Simulation summary

Crystal & Symmetry & System & Method & Remark & Total spin moment per cell [μ_B] & Largest local spin magnetic moment μ_spin [μ_B] \\
\hline
B6P & R-3m, #166 & neutral phosphorus vacancy defect, supercell of 28 atoms & GGA-PBEsol & - & 0.908 & 0.219 \\
gallium aluminum sulfide GaAlS3 & P-1, #2 & neutral aluminum-on-sulfur antisite (next to 1 Al and 3 Ga), supercell of 30 atoms & GGA-PBE & doubtful & 0.333 & 0.056 \\
ordered BiOBr0.5Cl0.5 & Imma, #74 & bismuth-site cadmium (site 2 of 2), 1 out of 8 & DFT-LDA & doubtful & 0.119 & 0.016 \\
copper gallium tungsten oxide CuGaW2O8 & P2, #3 & oxygen-site nitrogen (site 4 of 4), 1 out of 16 & GGA-PBEsol & - & 1 & 0.383 \\
ordered Al0.5Ga0.5P0.25Sb0.75 & Amm2, #38 & neutral native phosphorus interstitial, supercell of 32 atoms & GGA-PBEsol & doubtful: the moment doesn't fit the electron count, so bands are partly filled on this k-mesh & 0.861 & 0.193 \\
beta-NaFeO2-type MgSiN2 & - & nitrogen-site carbon (site 1 of 2), 1 out of 16 & GGA-PBEsol & - & 1 & 0.302 \\
reidite (ZrSiO4) & - & oxygen-site nitrogen, 6.25% N-doped & GGA-PBEsol & - & 1 & 0.480 \\
iron palladium nickel antimonide Fe2PdNiSb12 & P-1, #2 & neutral nickel-on-iron antisite (site 1 of 2), supercell of 32 atoms & GGA-PBEsol & - & 0.062 & 0.020 \\
ordered Ge0.5Si0.5O2 & Pmmm, #47 & neutral silicon vacancy defect (site 1 of 2), supercell of 36 atoms & GGA-PBEsol & doubtful: the moment doesn't fit the electron count, so bands are partly filled on this k-mesh & 3.86 & 0.404 \\
ordered PbZr0.5Ti0.5O3 & Pmm2, #25 & oxygen-site fluorine (next to 2 Ti), 1 out of 24 & GGA-PBEsol & doubtful & 0.469 & 0.097 \\
VSeO4 & P21/c, #14 & oxygen-site chlorine (next to 1 Se and 1 V), 3.12% Cl-doped & GGA-PBE & - & 9 & 1.288 \\
B2Te5 & I4/m, #87 & tellurium-site antimony (4-fold site), 1 out of 20 & AM05 & doubtful: the moment doesn't fit the electron count, so bands are partly filled on this k-mesh & 0.828 & 0.205 \\